Crystal	System	Method	Remark	Result
aqueous cleavage of the Si-Ge bond of SiH-Ge at a corner of a ten-atom cage cut from silicon and capped with H, as on a (111) face, with Si elsewhere (a cluster model of SiGe) by HF2⁻	3 further explicit waters, etchant at 1 mol/L, associative path	r2SCAN-D4/SMD//B3LYP-D4	this method missed its lab check; no saddle was found, so a constrained structure stands in for it	ΔG‡(TS2) with respect to the separated reactants for Si–Ge bond scission at 25 °C 94.4 kJ mol⁻¹
the aqueous cleavage of the Si-O bond of Si(CH3)2(OH)-OSiH3 (a cluster model of a low-k organosilicate) by HF2⁻ with NH4⁺	3 further explicit waters, etchant at 1 mol/L, its parts already together, associative path	r2SCAN-D4/SMD//B3LYP-D4	this method missed its lab check; in ωB97M-V/SMD it lies below a neighboring minimum, so is no barrier from that side	free energy of the second transition state (Si–O bond breaking and hydrogen transfer) with respect to the isolated reactants at 25 °C 66.0 kJ mol⁻¹